Calculated properties

According to the study of a defect in HSE06 (with r2SCAN's lattice and size correction), a V_N center in AlBeGeN3 in P2_1, no. 4 has a defect's donor level by HSE06, below the conduction-band bottom of 1.81 eV, a defect's acceptor level by HSE06, above the valence-band top of 3.95 eV and a defect's deepest level by HSE06, from the nearer band edge of 1.81 eV.
At the r2SCANh level, BaMg5Nb5O17(PO4) in P1 (no spin) shows a formation energy of -2.93 eV per atom.
At the r2SCAN+D4 level, Hf3TiPoTe in P4mm shows a net magnetic moment of 0.00 μB per atom.
At the r²SCAN level, Nb4PdPt8Au2 in Cm shows a density of 16.85 g/cm³, an energy above competing phases of 36 meV/atom, a cohesive energy of 6.08 eV/atom and a states at Fermi level of 0.52 per eV per atom.
At the HSE06 level, Ni6Al2O9 (nickel aluminum oxide) in R-3, no. 148 shows a net magnetic moment of 0.00 μB per atom.
At the r²SCAN level, ScTi2N3 (scandium titanium nitride) in C2/m, no. 12 shows a calculated band gap of 0.00 eV.
At the r2SCAN+rVV10 level, CsNaLiSb (cesium sodium lithium antimonide) in R-3m, no. 166 shows a calculated band gap of 0.66 eV.
At the r2SCAN+rVV10 level, Al2SbAs in Pmn2_1, no. 31 shows an energy above competing phases of 24 meV/atom and a cohesive energy of 3.74 eV/atom.
At the r²SCAN level, ScBe3Zn3Mg2LiSe10 in Pm, no. 6 shows a net magnetic moment of 0.00 μB per atom.
At the r2SCAN+rVV10 level, Pb17PdTi6O36 (lead palladium titanium oxide) in Cm, no. 8 shows a net magnetic moment of 0.00 μB per atom.
At the HSE06 level, LuV2O6 (lutetium vanadium oxide) in C2/m, no. 12 shows a largest atomic moment of 0.72 μB and a magnetisation of 0.00 T.
At the r2SCAN+rVV10 level, CdS (cadmium sulfide) in R-3, no. 148 shows a bulk modulus of 50 GPa. Measurements on CdS (hexagonal, P63mc) find a bulk modulus of 59 GPa (polycrystal, 293 K).
At the r²SCAN level, LiSr2TcO6 (lithium strontium technetium oxide) in I4/m, no. 87 shows a volume of 12.0 Å³ per atom.
According to r²SCAN, CaGeF6 in R-3 has a density of 3.31 g/cm³, an energy above competing phases of -39 meV/atom and a cohesive energy of 4.68 eV/atom.
According to r²SCAN, Y2Os2O7 in Fd-3m has a density of 8.42 g/cm³, an energy above competing phases of 33 meV/atom and a cohesive energy of 6.40 eV/atom.
According to r²SCAN, TiGa2Ge in I4/mmm has a density of 6.93 g/cm³, an energy above competing phases of 95 meV/atom, a cohesive energy of 3.84 eV/atom and a states at Fermi level of 0.54 per eV per atom.